{"formula": "CuGaSeS", "sg": "I212121", "xc": "HSE06", "magnetic moment [μB per atom]": 0.00}
{"formula": "scheelite HoAsO4", "xc": "r2SCAN+rVV10", "remark": "4f moments left out", "magnetic moment [μB per atom]": 0.00}
{"formula": "Mn3Cr2Ge3O12", "sg": "Ia-3d", "xc": "r2SCAN+U", "magnetic moment [μB per atom]": 1.05, "expt.": "saturation moment per atom = 0.51 μB (garnet, extrapolated to 0 K; not saturated at 60 kOe)"}
{"formula": "AlB2-type YbSi2", "xc": "r²SCAN", "magnetic moment [μB per atom]": 0.00}
{"formula": "Mn2BeB2", "sg": "Cmmm", "xc": "r²SCAN", "magnetic moment [μB per atom]": 0.00}
{"formula": "Heusler Ni2ZrIn", "sg": "Fm-3m", "xc": "r²SCAN", "magnetic moment [μB per atom]": 0.00}
{"formula": "ordered TiGe1.5Si0.5", "sg": "Amm2", "xc": "r²SCAN", "magnetic moment [μB per atom]": 0.00}
{"formula": "Zr4MoC4", "sg": "I4/m", "xc": "r²SCAN", "magnetic moment [μB per atom]": 0.00}
{"formula": "L21 ScPd2In", "xc": "PBEsol", "magnetic moment [μB per atom]": 0.00}
{"formula": "ordered ZnTe0.875Se0.125", "sg": "F-43m", "xc": "r2SCAN+rVV10", "magnetic moment [μB per atom]": 0.00}
{"formula": "LaLuAl4", "sg": "R-3m", "xc": "r2SCAN+rVV10", "magnetic moment [μB per atom]": 0.00}
{"formula": "CsYZnTe3", "sg": "Cmcm", "xc": "r²SCAN", "magnetic moment [μB per atom]": 0.00}
{"formula": "Cd2P2Se6", "sg": "R-3", "xc": "r2SCAN+rVV10", "magnetic moment [μB per atom]": 0.00}
{"formula": "Bi2AsS2", "sg": "C2/m", "xc": "r2SCAN+rVV10", "magnetic moment [μB per atom]": 0.00}
{"formula": "K14In4O13", "sg": "P21/c", "xc": "r2SCAN+rVV10", "magnetic moment [μB per atom]": 0.00}
{"formula": "zinc-blende SiC", "xc": "r²SCAN", "magnetic moment [μB per atom]": 0.00}
{"formula": "InAsTe", "sg": "Pnma", "xc": "rev-vdW-DF2", "magnetic moment [μB per atom]": 0.00}
{"formula": "SrBi2Te4", "sg": "R-3m", "xc": "PBEsol", "magnetic moment [μB per atom]": 0.00}
{"formula": "B-Ta2O5", "sg": "C2/c", "xc": "r²SCAN", "magnetic moment [μB per atom]": 0.00}
{"formula": "Pb3GeS4", "sg": "Pmn21", "xc": "r2SCAN+rVV10", "magnetic moment [μB per atom]": 0.00}
{"formula": "ilmenite-type CuVO3", "sg": "R-3", "xc": "r2SCANh", "magnetic moment [μB per atom]": 0.00}
{"formula": "ordered Cd0.25Zn0.75O", "sg": "P3m1", "xc": "r²SCAN", "magnetic moment [μB per atom]": 0.00}
{"formula": "NaInCl3", "sg": "R3", "xc": "r2SCAN+rVV10", "magnetic moment [μB per atom]": 0.00}
{"formula": "Li2PtIn", "sg": "F-43m", "xc": "PBEsol", "magnetic moment [μB per atom]": 0.00}